DFT results

According to r2SCAN ΔSCF, an In atom (neighbours O at 2.11, 2.12, 2.16, 2.19, 2.23 and 2.34 Å; nearest metal Ga at 3.03 Å) in amorphous In-Ga-Zn oxide (In:Ga:Zn = 2:2:1) (defect-free, quenched sample 7) (remark: not checked against measurements; a learned potential made the glass) has an In 3d core-level binding energy shift relative to the In average in the defect-free film of -0.18 eV. According to r2SCAN ΔSCF, an In atom (with a share of the trapped electrons; neighbours O at 2.04, 2.19 and 2.22 Å; nearest metal Ga at 2.63 Å; 2.53 Å from the defect) at an O vacancy holding one H (charge -1; as H on metal; the missing O was bonded to 1 In and 3 Ga; nearest metals Ga at 2.0 Å, Ga at 2.2 Å, Ga at 2.5 Å, In at 2.5 Å and In at 2.9 Å) in a-InGaZnO4 (remark: not checked against measurements; a learned potential made the glass; metals trap two of the electrons, and in HSE06 such forms are almost never as stable as charge +1; without the cell's charged background, about 0.2 eV higher per unit of positive charge) has an In 3d core-level binding energy shift relative to the In average in the defect-free film of 0.14 eV. At the r2SCAN ΔSCF level, an In atom (with a share of the trapped electrons; neighbours O at 2.07, 2.14 and 2.23 Å; nearest metal Zn at 2.59 Å; 2.91 Å from the defect) at interstitial H (charge -1; as a hydroxyl; nearest metals Zn at 2.4 Å, Zn at 2.7 Å, In at 2.7 Å, In at 2.7 Å and In at 2.8 Å) in amorphous oxide with a metal composition of In:Ga:Zn = 1:3:6 (remark: not checked against measurements; a learned potential made the glass; metals trap two of the electrons, and in HSE06 such forms are almost never as stable as charge +1; includes a lasting rearrangement of the glass; without the cell's charged background, about 0.2 eV higher per unit of positive charge) shows an In 3d core-level binding energy shift relative to the In average in the defect-free film of -0.02 eV. According to r2SCAN ΔSCF, an In atom (with a share of the trapped electrons; neighbours O at 2.09, 2.15, 2.26 and 2.35 Å; nearest metal In at 2.81 Å; 2.55 Å from the defect) at interstitial H (charge -1; as a hydroxyl; nearest metals Zn at 2.3 Å, Zn at 2.4 Å, In at 2.5 Å, In at 2.7 Å and In at 3.3 Å) in amorphous oxide with a metal composition of In:Ga:Zn = 2:1:2 (remark: not checked against measurements; a learned potential made the glass; metals trap two of the electrons, and in HSE06 such forms are almost never as stable as charge +1; includes a lasting rearrangement of the glass; without the cell's charged background, about 0.2 eV higher per unit of positive charge) has an In 3d core-level binding energy shift relative to the In average in the defect-free film of -0.41 eV. According to HSE06 ΔSCF on r2SCAN geometries, an In atom (neighbours O at 2.05, 2.06, 2.13, 2.14 and 2.20 Å; nearest metal In at 3.20 Å; 2.44 Å from the defect) at interstitial H (charge +1; as a hydroxyl; nearest metals Ga at 2.3 Å, In at 2.4 Å, Ga at 2.5 Å, Ga at 2.8 Å and In at 3.0 Å) in amorphous In-Ga-Zn oxide (In:Ga:Zn = 2:1:1) (remark: not checked against measurements; a learned potential made the glass; without the cell's charged background, about 0.2 eV higher per unit of positive charge) has an In 3d core-level binding energy shift relative to the In average in the defect-free film of -0.07 eV. At the LAK ΔSCF on r2SCAN geometries level, an In atom (with a share of the trapped electrons; neighbours O at 2.11, 2.15, 2.27 and 2.45 Å; nearest metal Ga at 2.71 Å; 1.77 Å from the defect) at an O vacancy holding one H (charge -1; as H on metal; the missing O was bonded to 1 In, 1 Ga and 1 Zn; nearest metals Ga at 1.4 Å, In at 1.8 Å, Zn at 2.2 Å, In at 3.2 Å and Zn at 3.3 Å) in amorphous oxide with a metal composition of In:Ga:Zn = 4:2:3 (remark: not checked against measurements; a learned potential made the glass; it may ionize in a larger cell; metals trap two of the electrons, and in HSE06 such forms are almost never as stable as charge +1; without the cell's charged background, about 0.2 eV higher per unit of positive charge) shows an In 3d core-level binding energy shift relative to the In average in the defect-free film of -0.41 eV. At the LAK ΔSCF on r2SCAN geometries level, an In atom (with a share of the trapped electrons; neighbours O at 2.16, 2.23, 2.27, 2.31 and 2.44 Å; nearest metal Zn at 2.71 Å; 1.89 Å from the defect) at an O vacancy (charge 0; the missing O was bonded to 2 In and 1 Zn; nearest metals Zn at 1.7 Å, In at 1.9 Å, In at 2.1 Å, In at 3.3 Å and Zn at 3.5 Å) in amorphous oxide with a metal composition of In:Ga:Zn = 2:1:3 (remark: not checked against measurements; a learned potential made the glass; it may ionize in a larger cell) shows an In 3d core-level binding energy shift relative to the In average in the defect-free film of -0.40 eV. At the LAK ΔSCF on r2SCAN geometries level, an In atom (neighbours O at 2.10, 2.16, 2.17, 2.18, 2.28 and 2.32 Å; nearest metal Zn at 3.10 Å; 3.83 Å from the defect) at interstitial H (charge +1; as a hydroxyl; nearest metals In at 2.5 Å, In at 2.6 Å, In at 2.9 Å, In at 3.2 Å and Zn at 3.2 Å) in amorphous In-Zn oxide (In:Zn = 1:1) (remark: not checked against measurements; a learned potential made the glass; includes a lasting rearrangement of the glass; without the cell's charged background, about 0.2 eV higher per unit of positive charge) shows an In 3d core-level binding energy shift relative to the In average in the defect-free film of 0.16 eV. At the r2SCAN ΔSCF level, an In atom (neighbours O at 2.07, 2.09, 2.18 and 2.31 Å; H at 1.91 Å; nearest metal In at 3.33 Å; 1.91 Å from the defect) at interstitial H (charge -1; as H on metal; nearest metals In at 1.9 Å, In at 2.0 Å, Ga at 2.8 Å, In at 3.0 Å and In at 3.1 Å) in amorphous oxide with a metal composition of In:Ga:Zn = 4:1:1 (remark: not checked against measurements; a learned potential made the glass; usually not the lowest form at this charge; without the cell's charged background, about 0.2 eV higher per unit of positive charge) shows an In 3d core-level binding energy shift relative to the In average in the defect-free film of -0.23 eV. According to HSE06 ΔSCF on r2SCAN geometries, B on In's site in zinc-blende InP (F-43m) (charge 0, atom: In with 4 P at 2.55 to 2.62 Å, 4.0 Å from the defect) (remark: such values missed their lab check, which had only other elements; one k-point can split like atoms by about 0.3 eV) has an In 3d core-level binding energy shift from the defect-free crystal of 0.03 eV. According to HSE06 ΔSCF on r2SCAN geometries, an In atom (with a share of the trapped electrons; neighbours O at 2.15, 2.17, 2.24 and 2.28 Å; nearest metal In at 3.05 Å; 2.03 Å from the defect) at an O vacancy (charge 0; the missing O was bonded to 4 In; nearest metals In at 2.0 Å, In at 2.0 Å, In at 2.5 Å, In at 3.0 Å and Zn at 3.4 Å) in amorphous oxide with a metal composition of In:Ga:Zn = 10:1:1 (remark: not checked against measurements; a learned potential made the glass; it may ionize in a larger cell) has an In 3d core-level binding energy shift relative to the In average in the defect-free film of -0.64 eV. At the r2SCAN ΔSCF level, an In atom (neighbours O at 2.05, 2.08, 2.16, 2.19 and 2.21 Å; nearest metal In at 3.04 Å; 2.76 Å from the defect) at an O vacancy (charge +2; the missing O was bonded to 3 In; nearest metals In at 2.2 Å, In at 2.2 Å, In at 2.8 Å, In at 3.3 Å and In at 3.6 Å) in amorphous indium-zinc oxide (2:1 In:Zn) (remark: not checked against measurements; a learned potential made the glass; includes a lasting rearrangement of the glass; without the cell's charged background, about 0.2 eV higher per unit of positive charge) shows an In 3d core-level binding energy shift relative to the In average in the defect-free film of 0.35 eV. According to PBEsol ΔSCF on HSE06 geometries, an In atom (bonded to 5 O at 2.12 to 2.35 Å and 1 N at 2.26 Å; bonded to the added N; 1.0 Å into the amorphous InGaZnO4 from the interface) at an O vacancy with added NH (charge +2; 1.4 Å into the amorphous InGaZnO4 from the interface) in a stack of a-Al2O3/a-InGaZnO4 stack (remark: atoms' shifts narrowly missed their lab check; one small model of the interface; includes a wider rearrangement of the stack; the passivant doesn't stay bonded at the defect) has an In 3d binding energy shift relative to the average inside the defect-free amorphous InGaZnO4 of 0.14 eV, an initial-state term of the In 3d XPS chemical shift, measured from the mean peak position within the amorphous InGaZnO4 layer of the model without the defect of 0.05 eV and a final-state contribution to the In 3d core-level shift relative to the mean line inside defect-free amorphous InGaZnO4 of 0.09 eV. According to HSE06 ΔSCF on r2SCAN geometries, a metal with a share of the trapped electrons at an O vacancy holding one H (charge -1; with two electrons trapped on metals) in a-In2O3 (remark: not checked against measurements; a learned potential made the glass; without the cell's charged background, about 0.2 eV higher per unit of positive charge; most sites may ionize in a larger cell; some sites include a lasting rearrangement of the glass; most sites are probably less stable than at charge +1) has an In 3d core-level shift (CLS) averaged over 5 In sites and referenced to the mean In binding energy in the defect-free film of -0.40 eV, a minimum In 3d core-level binding-energy shift over 5 In sites (relative to the In mean in the defect-free film) of -0.68 eV and an In 3d BE shift vs. the defect-free film's In mean (highest of 5 sites occupied by In) of -0.08 eV. According to LAK ΔSCF on r2SCAN geometries, a metal with a share of the trapped electrons at an O vacancy (charge 0) in amorphous indium-zinc oxide (1:3 In:Zn) (remark: not checked against measurements; a learned potential made the glass; most sites may ionize in a larger cell; some sites include a lasting rearrangement of the glass) has an In 3d core-level shift (CLS) averaged over 14 In sites and referenced to the mean In binding energy in the defect-free film of -0.36 eV, a minimum In 3d core-level binding-energy shift over 14 In sites (relative to the In mean in the defect-free film) of -0.61 eV, an In 3d BE shift vs. the defect-free film's In mean (highest of 14 sites occupied by In) of 0.07 eV, a 1σ width of the In 3d core-level shift (CLS) distribution for the 14 sites where that species is In of 0.22 eV, an average In 3d binding energy shift of the 10 In atoms coordinated by 4 O, with respect to the In average in the defect-free film of -0.31 eV and an average In 3d binding energy shift of the 3 In atoms coordinated by 5 O, with respect to the In average in the defect-free film of -0.52 eV. At the r2SCAN ΔSCF on HSE06 geometries level, an In atom (bonded to 4 O at 1.95 to 2.19 Å; 3.0 Å from the defect's centre; 0.4 Å into the amorphous SiO2 from the interface) at an O vacancy with added F (charge +1; 1.3 Å into the amorphous InGaZnO4 from the interface) in a stack of a-SiO2/a-InGaZnO4 stack (remark: atoms' shifts narrowly missed their lab check; one small model of the interface; includes a wider rearrangement of the stack; includes this model's interface dipole) shows an In 3d binding energy shift relative to the average inside the defect-free amorphous InGaZnO4 of 0.94 eV.